| Formula | Symmetry | System | Method | Result |
|---|---|---|---|---|
| 2H-BaNiO3 | P63/mmc | - | WC | computed widest band gap in the vicinity of the Fermi level 1.044 eV; computed electronic gap between occupied and empty levels 1.044 eV |
| Cd4HgS4Te | Imm2 | (100) surface, 4.2 Å film | PBEsol | ionization potential 5.32 eV |
| rhombohedral Fe3MnNi | R3m | - | MACE-MPA-0 (machine-learned potential) | volume 11.2 Å³ per atom |
| trigonal AlAs2B3P2 | P3m1 | (11-20) surface plane, 6.7 Å thick film | r2SCAN | mean NN distance 2.005 Å; film thickness (nucleus to nucleus) 6.448 Å; minimum atomic pair distance r_min 1.857 Å |